Task: estimate the r2SCAN result for a (100)-oriented surface of monoclinic Pd2Au3Ag [C2/m, No. 12] (film thickness 6.9 Å) (remark: doubtful).
Answer: N(E) within ~0.2 eV of E_F 0.427 states/eV per atom